DFT results

At the r2SCAN+rVV10 level, Ba<sub>3</sub>Zr<sub>2</sub>S<sub>7</sub> (Pnma) shows a total magnetic moment per atom of 0.0 μB/atom.

At the r2SCAN level, Be<sub>8</sub>B<sub>2</sub>Cl<sub>5</sub>F<sub>17</sub> (Pm) shows a ρ of 1.79 g/cm^3 and a crystal binding energy relative to isolated atoms of 4.97 eV per atom.

At the r2SCAN level, Ti<sub>3</sub>Ir<sub>2</sub>SnO (Fd-3m) shows a modulus of elasticity in shear of 87 GPa and a Young modulus of 228 GPa.

According to r2SCAN, a neutral N vacancy in antiperovskite Mg3AsN (Pm-3m) (N-rich) has a ΔE<sub>f</sub> of 4.4 eV.

At the r2SCAN level, the (10-17) surface of CaScO2 (R-3m) shows a surface energy per unit area of 0.8 J/m^2.

According to r2SCAN+rVV10, manganese distannide (I4/mcm) has an E<sub>f</sub> of 0.0 eV per atom. Experimentally, it has a formation enthalpy of -27.4 kJ/mol, or -0.0947 eV/atom (tetragonal, 298 K).

According to r2SCAN, WC-type technetium carbide has a total magnetic moment per atom of 0.0 μB/atom.

At the r2SCAN level, cubic perovskite CaNiH<sub>3</sub> shows an E<sub>f</sub> of -0.5 eV per atom.